{"compound": "Al8Co16Mn7Y", "space_group": "Fm-3m", "method": "r2SCAN", "net magnetic moment μ [μB/atom]": 0.00}
{"compound": "SnCrAs2", "space_group": "I212121", "method": "HSE06+D3", "volumetric mass density [g/cm3]": 5.61, "formation energy ΔE_cp relative to the most competing phases [meV per atom]": 179}
{"compound": "orthorhombic PtSi", "space_group": "Pnma", "system": "(110) surface", "method": "r2SCAN", "surface energy σ [J/m²]": 1.34}
{"compound": "Cu2NiLa2", "space_group": "Cmcm", "method": "r2SCAN", "volumetric mass density [g/cm3]": 7.01, "formation energy ΔE_cp relative to the most competing phases [meV per atom]": 10, "cohesive energy of the solid [eV per atom]": 4.27, "Fermi-level density of states [per eV per atom]": 0.62}